DFT results

| Formula | Space group | System | Method | Theoretical band gap [eV] |
|---|---|---|---|---|
| Pd5In | P-6m2 | cell parameters taken from Ag5In | optB86b-vdW | 0.0 |